{"formula": "Na2MgCl4", "sg": "Cmmm", "xc": "DFT (LDA)", "computed lowest direct band-gap energy E_dir [eV]": 4.913}
{"formula": "AlCsC2S6", "sg": "R-3", "xc": "hybrid DFT (HSE06)", "mass density [g/cm3]": 2.550, "mean NN distance [Å]": 1.961, "a [Å]": 5.778, "cell length c [Å]": 25.42, "mean nearest-neighbour distance of S [Å]": 1.707}
{"formula": "TaW4Ru", "sg": "P-3m1", "xc": "BLYP", "average DOS within approximately ±0.2 eV of the Fermi level [states/eV per atom]": 0.886}
{"formula": "PtNiSi", "sg": "F-43m", "case": "on the lattice of PtPdSi", "xc": "LAK", "remark": "doubtful", "total magnetic moment per atom [Bohr magnetons per atom]": 0.13}
{"formula": "Hf3GeO8", "sg": "Pmmm", "xc": "DFT-PBEsol", "remark": "without LO-TO splitting", "highest Γ-point phonon frequency [cm-1]": 841}
{"formula": "CdCN2", "sg": "R-3m", "xc": "hybrid DFT (HSE06)", "computed energy gap [eV]": 3.62}
{"formula": "AgPd2V", "sg": "P4/mmm", "xc": "DFT-PBEsol", "remark": "doubtful", "dimensionless electron–phonon coupling λ_el-ph": 0.670}
{"formula": "Al4AsSb3", "sg": "P3m1", "xc": "hybrid DFT (HSE06)", "computed energy gap [eV]": 0.93}